Simulation summary

Hf1 O4 Zr1 (space group Cmmm, no. 65) by GW (G0W0@PBE) → computed band-gap energy 5.3 eV